First-principles data

compound, space group, system, method, remark, result
H/Si(111) (H-capped everywhere but the reacting site), -, "band of the bend of SiH bonded to three Si (4 modes per cell) beside the reacting site before the step SiHCl3(g) → SiHCl2* + Cl* (at two neighbouring top atoms (bare Si and bare Si)), lateral cell size 1.2 nm²", PBEsol, -, harmonic vibrational frequency (intensity-weighted average) 590 cm-1
ferroelectric orthorhombic hafnium dioxide, -, "defect pair of a hydrogen interstitial defect and the oxygen self-interstitial, charge -3, C1 symmetry, local vibrational mode: the 2nd highest of 4", r2SCAN, -, wave number within the harmonic approximation 1296 cm-1; harmonic wavenumber for a supercell of 96 lattice sites with single-k-point sampling 1300 cm-1; wavenumber ν̃ in the harmonic approximation for ²H on the defect's H site 936 cm-1
OH-terminated α-cristobalite SiO2(101) with 4.9 single Si-OH groups per nm², -, "band of the rock of CH3 bonded to Si (mixed with the antisymmetric Si-C stretch of CH3 bonded to Si; the 2nd highest in wavenumber of 3 such; 2 modes per cell) at the reacting site before the step O-SiMe3* + SiH2(NEt2)2 → O-SiH2(NEt2)* + SiMe3(NEt2) (earlier: SiMe3(NMe2) binds at O-H and loses NMe2 as HNMe2), lateral cell size 1.6 nm²", r2SCAN+rVV10, such values missed their lab check in r2SCAN+rVV10, harmonic vibrational frequency (intensity-weighted average) 762 cm-1; ν̃_harm with H replaced by ²H 621 cm-1
Ge(100)-(2×1) surface made up of H–Ge–Ge–OH dimers with all OH groups on one side of the row, -, "band of the antisymmetric Si-C stretch of CH3 bonded to Si (mixed with the rock of CH3 bonded to Si; one mode per cell) at the reacting site after the step O-H* + SiMe3(NMe2) → O-SiMe3* + HNMe2, lateral cell size 1.3 nm²", rev-vdW-DF2, the product may have lower forms, wave number (harmonic) 671 cm-1
amorphous InGaZnO4 with 6.9 OH per nm², -, "band of the O-H stretch of hydrogen-bonded OH bonded to In and Zn (one mode per cell) at the reacting site before the step O-H* + O-SiH2(NHtBu)* → (O)2SiH2* + tBuNH2 (earlier: SiH2(NHtBu)2 binds at O-H and loses NHtBu as tBuNH2), 1.2 nm² cell", r2SCAN+rVV10, "such values missed their lab check in r2SCAN+rVV10; one small patch, and a learned potential made the glass", wave number (harmonic) 3653 cm-1; ν̃_harm with H replaced by ²H 2660 cm-1
wurtzite gallium(III) nitride, P63mc, "defect pair of a beryllium-on-gallium substitution and a beryllium-on-gallium substitution, charge -1, Cs symmetry, local vibrational mode: the 3rd highest of 9, mainly a stretch of N-Be, in a phonon gap", HSE06 at r2SCAN's lattice, "its lab check passed, but had no case like this", wave number within the harmonic approximation 524 cm-1
(0001) face of beta-Si3N4 carrying 6.0 NH2 sites and 6.0 NH sites per nm², -, "band of the N-H stretch of hydrogen-bonded NH2 bonded to Hf and Si (the higher in wavenumber of 2 such; one mode per cell) at the reacting site before the step N-H* + N-Hf(NH2)3* → (N)2Hf(NH2)2* + NH3 (earlier: HfCl4 binds at N-H and loses Cl as HCl, then NH3 replaces the grafted group's Cl with NH2, releasing HCl (three times)), lateral cell size 1.5 nm²", r2SCAN+rVV10, such values missed their lab check in r2SCAN+rVV10, wave number (harmonic) 3372 cm-1; ν̃_harm with H replaced by ²H 2446 cm-1
hydroxylated m-ZrO2(-111) with 4.5 bridging OH/nm², -, "band of the Hf-Cl stretch of Cl bonded to Hf (one mode per cell) at the reacting site after the step O-HfCl3* + H2O → O-HfCl2(OH)* + HCl (earlier: HfCl4 binds at O-H and loses Cl as HCl), lateral cell size 1.3 nm²", rev-vdW-DF2, "such values missed their lab check in r2SCAN+rVV10; the product may have lower forms; less sure, as it couples to atoms that were held", wave number (harmonic) 339 cm-1
A-lanthanum(III) oxide, -, "defect pair of an aluminum-on-lanthanum substitution and an yttrium-on-lanthanum substitution, charge 0, C1 but nearly Cs symmetry, local vibrational mode: the 2nd highest of 4, mostly of atoms other than the defect's Al", RPBE at r2SCAN's lattice, "its lab check passed, but had no case like this", wave number within the harmonic approximation 658 cm-1
wurtzite aluminium nitride, P63mc, "defect pair of a boron-on-aluminum substitution and a calcium-on-aluminum substitution, charge +1, C1 symmetry, local vibrational mode: the 2nd highest of 2", r2SCAN, may lie within the host's longitudinal optical band, wave number within the harmonic approximation 940 cm-1; harmonic local-mode frequency with boron-10 substituted for the defect's boron-11 atom 965 cm-1
bare Ru(0001) surface, -, "band of the C-C stretch of CH bonded to two C and Ru (mixed with the bend of CH bonded to two C and Ru; the highest in wavenumber of 4 such; 4 modes per cell) at the reacting site after the step RuCp2 → C10H9Ru* + H* (RuCp2 dissociates at a C-H bond of a ring), lateral cell size 1.0 nm²", PBEsol, such values missed their lab check in r2SCAN+rVV10; the product may have lower forms, harmonic vibrational frequency (intensity-weighted average) 1357 cm-1
bare Mo(110) surface, -, "band of the antisymmetric deformation of CH3 bonded to three Mo (mixed with the umbrella of CH3 bonded to three Mo; the lower in wavenumber of 2 such; one mode per cell) at the reacting site after the step AlMe2(OiPr) → AlMe(OiPr)* + Me*, lateral cell size 1.1 nm²", PBEsol, such values missed their lab check in r2SCAN+rVV10; the product may have lower forms, wave number (harmonic) 1230 cm-1
bixbyite indium sesquioxide, Ia-3, "defect pair of a silicon-on-indium substitution and a silicon-on-indium substitution, charge +2, C1 symmetry, local vibrational mode: the 5th highest of 8 found about its light atoms, mainly a stretch of O-Si", r2SCAN, "its lab check passed, but had no case like this; further local modes may be missing", wave number within the harmonic approximation 751 cm-1; harmonic vibrational frequency ω after ²⁸Si-to-³⁰Si isotopic substitution of the defect's two Si atoms 746 cm-1; harmonic vibrational frequency with ¹⁸O substituted for ¹⁶O at an O site 1.70 Å from the defect Si atom 724 cm-1
ZrSiO4, I41/amd, "vacancy of Zr next to interstitial H, charge -1, C1 symmetry, local vibrational mode: the 2nd highest of 3, mainly a stretch of Si-O, in a phonon gap", PBEsol at r2SCAN's lattice, "its lab check passed, but had no case like this", wave number within the harmonic approximation 745 cm-1
bare Ir(111) surface, -, "band of the rock of CH3 bonded to Si (the highest in wavenumber of 3 such; one mode per cell) at the reacting site after the step SiMe3* → SiMe2* + Me* (earlier: SiMe3(NMe2) dissociates at its bond to NMe2), lateral cell size 1.0 nm²", PBEsol, such values missed their lab check in r2SCAN+rVV10; the product may have lower forms, wave number (harmonic) 813 cm-1
zinc-blende GaAs, F-43m, "Be on Ga's site next to Si on Ga's site, charge 0, Cs symmetry, local vibrational mode: the highest of 6", r2SCAN, -, wave number within the harmonic approximation 483 cm-1; harmonic wavenumber for a supercell of 64 lattice sites with single-k-point sampling 492 cm-1